Compound, Case, Functional, Remark, ZPE-uncorrected reaction energy (electronic energies only) [eV], "Free energy change of the reaction at 200 °C, 1 bar of each gas [eV]", "Free energy change of the reaction at 300 °C, 1 bar of each gas [eV]", "Free energy change of the reaction at 400 °C, 1 bar of each gas [eV]"
reaction NiCp(NO)(g) + 4 SiH2I2(g) → NiSi2(s) + CpH(g) + 2 SiI4(g) + 7/2 H2(g) + NO(g), -, rev-vdW-DF2, "this method missed its lab check, putting depositions too far uphill", -0.40, -1.56, -1.78, -2.00
reaction 2/3 Al(CH3)3(g) + MoO2Br2(g) → Mo(s) + 2/3 AlBr3(g) + 2 CO(g) + 3 H2(g), -, RPBE//rev-vdW-DF2, "this method missed its lab check, putting depositions too far uphill", 2.97, 0.11, -0.36, -0.84
reaction Rh(acac)3(g) + 3/2 Si2H6(g) → Rh(s) + 3 SiH3OC(CH3)(CHC(CH3)(O))(g), acac: acetylacetonate, r2SCAN+rVV10//rev-vdW-DF2, "this method missed its lab check, putting depositions too far uphill", -1.33, -1.88, -2.00, -2.12
reaction Ir(acac)3(g) + 9 HCOOH(g) → Ir(s) + 24 CO(g) + 39/2 H2(g), acac: acetylacetonate, rev-vdW-DF2, "this method missed its lab check, putting depositions too far uphill", 31.05, 3.25, -1.44, -6.15
reaction Ru(dmbd)(CO)3(g) + H2(g) → Ru(s) + 3 C2H4(g) + 3 CO(g), "dmbd: 2,3-dimethylbutadiene", RPBE//rev-vdW-DF2, "this method missed its lab check, putting depositions too far uphill", 3.24, 0.04, -0.59, -1.21
reaction TiCpCl3(g) + 9/2 [AlH(CH3)2]2(g) → TiAl(s) + AlCp(g) + 6 Al(CH3)3(g) + AlCl3(g) + 9/2 H2(g), -, rev-vdW-DF2, "this method missed its lab check, putting depositions too far uphill", 4.65, -0.51, -1.49, -2.47
the reaction 3 Ir(C2H4)2Cp(g) + 10 SiH2I2(g) → Ir3Si5(s) + 3 CpH(g) + 5 SiI4(g) + 6 C2H4(g) + 17/2 H2(g), -, rev-vdW-DF2, "this method missed its lab check, putting depositions too far uphill", -6.03, -11.48, -12.53, -13.58
the reaction 2 Ru(Me-amd)2(CO)2(g) + 9 SiH2Cl2(g) → Ru2Si3(s) + 6 SiHCl3(g) + 4 CH3NCCH2(g) + 4 HCN(g) + 4 CO(g) + 12 H2(g), "Me-amd: N,N'-dimethylacetamidinate", r2SCAN+rVV10//rev-vdW-DF2, "this method missed its lab check, putting depositions too far uphill", 15.63, 1.13, -1.38, -3.92
reaction MoH2Cp2(g) + Si2H6(g) → MoSi2(s) + CpH(g) + 5/2 C2H2(g) + 7/2 H2(g), -, RPBE//rev-vdW-DF2, "this method missed its lab check, putting depositions too far uphill", 3.20, -0.36, -1.04, -1.72
reaction TiCpCl3(g) + 21/4 SiH3Cl(g) → TiSi2(s) + CpH(g) + 7/4 SiHCl3(g) + 3/2 SiCl2(g) + 13/2 H2(g), -, RPBE//rev-vdW-DF2, "this method missed its lab check, putting depositions too far uphill", 2.55, -0.05, -0.53, -1.03
the reaction 31 NiCp(NO)(g) + 6 Si2Cl6(g) + 67/2 H2(g) → Ni31Si12(s) + 31 CpH(g) + 31 NO(g) + 36 HCl(g), -, r2SCAN+rVV10//rev-vdW-DF2, "this method missed its lab check, putting depositions too far uphill", 32.81, 9.97, 5.14, 0.44
reaction 2 Ni(iPr-dad)2(g) + 1/2 Si2Cl6(g) → Ni2Si(s) + 2 iPr-dad(g) + 2 CH3CHCH2(g) + 2 CH2CCH2(g) + 4 HCN(g) + 5/2 H2(g) + 3 HCl(g), "iPr-dad: 1,4-diisopropyl-1,4-diazabutadiene", r2SCAN+rVV10//rev-vdW-DF2, "this method missed its lab check, putting depositions too far uphill", 14.79, 2.95, 0.82, -1.30
reaction CoCp(CO)2(g) + 2 SiH3CH3(g) → CoSi2(s) + 7/2 C2H2(g) + 2 CO(g) + 5 H2(g), -, rev-vdW-DF2, "this method missed its lab check, putting depositions too far uphill", 9.23, 3.65, 2.66, 1.66
reaction 2 Al(C2H5)3(g) + 1/2 [RhCl3]2(g) → RhAl(s) + AlCl3(g) + 3 C2H4(g) + 3 C2H6(g), -, optB88-vdW//rev-vdW-DF2, "this method missed its lab check, putting depositions too far uphill", -6.24, -8.93, -9.45, -9.96
reaction TaI5(g) + 9/2 SiH3N(CH3)2(g) → TaSi2(s) + 9/2 CH3NCH2(g) + 5/2 SiI2(g) + 9 H2(g), -, rev-vdW-DF2, "this method missed its lab check, putting depositions too far uphill", 8.04, 0.39, -0.96, -2.33
reaction W(CH₃)₆(gas) + 2 SiH₃N(CH₃)₂(gas) ⟶ WSi₂(solid) + 2 CH₃NCH₂(gas) + 4 H₂(gas) + 6 CH₃(gas), -, optB88-vdW//rev-vdW-DF2, "this method missed its lab check, putting depositions too far uphill", 9.48, 2.47, 1.23, 0.00
the reaction Ru(CO)5(g) + 6 Al(C2H5)3(g) → RuAl6(s) + 9 C2H4(g) + 9 C2H6(g) + 5 CO(g), -, r2SCAN+rVV10//rev-vdW-DF2, "this method missed its lab check, putting depositions too far uphill", 2.74, -7.48, -9.47, -11.39